DFT results

According to ωB97M-V//ωB97X-D3(BJ), gaseous YI (name: yttrium monoiodide) has a Y 4d share of the extra electron's orbital in the relaxed anion of 79 %, a share of the extra electron's orbital in the relaxed anion that lies outside the free atoms' occupied shells of 21 % and a root-mean-square radius of the extra electron's orbital in the relaxed anion of 1.7 Å.
At the ωB97M-V//ωB97X-D3(BJ) level, gaseous Y(SiH3)Cl2 (name: dichloro(silyl)yttrium) shows a Y 4d share of the extra electron's orbital in the relaxed anion of 39 %, a Y 5s share of the extra electron's orbital in the relaxed anion of 37 %, a share of the extra electron's orbital in the relaxed anion that lies outside the free atoms' occupied shells of 20 % and a root-mean-square radius of the extra electron's orbital in the relaxed anion of 2.1 Å.